Calculated properties

γ-TiCu (P4/nmm), (100) surface, 6.2 Å film; PET-MAD-S 1.6 (machine-learned potential); surface energy σ: 2.35 J/m2